Simulation summary

PBEsol+D3 predicts that C16F8I2 (P21/c) has an effective mass of electrons of 2.77 m_0.